First-principles data

Q: What does r²SCAN+rVV10 give for acetone adsorbed on amorphous SiO2 with 2.1 OSiMe3 and 2.1 OH per nm² (coverage 0.69 per nm², intact) (remark: not checked against measurements; distant slab atoms move, so it may depend on the cell's size; one small patch, and a learned potential made the glass; the surface is metastable, as it has a lower form; at best metastable, as a reacted form is lower in r2SCAN+rVV10)?
A: The adsorption energy, negative when adsorption is favourable is -0.71 eV.